Computed values

HfZrO4 (Pc), W on Hf's site next to a vacancy of Hf, polar orthorhombic phase, Hf and Zr in alternate (001) planes, charge -1, spin 1/2, about C1 symmetry, nucleus: Zr with 7 O at 2.03 to 2.30 Å, 4.17 Å from the atom with the most spin
functional: r²SCAN on HSE06 geometries
remark: this charge is never the stable one; the isotropic part is numerically unsure by about 3 MHz; the isotropic part lacks core polarization; in a test radical the isotropic part was over 25% off the all-electron value
isotropic hyperfine parameter a for zirconium-91: -15.6 MHz

monoclinic ZrO2 (#14), C substituting for O adjacent to Cl substituting for O, charge -2, spin 1/2, on the O site with 4 Zr at a mean 2.21 Å and the O site with 3 Zr at a mean 2.09 Å, about C1 symmetry, nucleus: Zr with 6 O at 2.11 to 2.28 Å and 1 Cl at 2.41 Å, with the most spin
functional: PBEsol on HSE06 geometries
remark: hardly checked against measurements for such a metal; much of the isotropic part may be the PAW potential's error; the isotropic part is numerically unsure by about 3 MHz; the orbital term is left out, and may be large; the isotropic part lacks core polarization
isotropic hyperfine parameter a for zirconium-91: 34.8 MHz

zircon-type ZrSiO4, F substituting for O adjacent to La substituting for Zr, charge -1, spin 1/2, about Cs symmetry, nucleus: Zr with 7 O at 2.14 to 2.35 Å and 1 F at 2.38 Å, with the most spin
functional: r²SCAN on HSE06 geometries
remark: hardly checked against measurements for such a metal; this charge is never the stable one; much of the isotropic part may be the PAW potential's error; the isotropic part is numerically unsure by about 3 MHz; the orbital term is left out, and may be large; the isotropic part lacks core polarization; in a test radical the isotropic part was over 25% off the all-electron value
isotropic hyperfine parameter a for zirconium-91: 180 MHz